HSE06 predicts that VNa2KF6 (P21/c, No. 14) has a largest magnitude of the magnetisation integrated over one V-centred atomic sphere of 1.53 μ_B.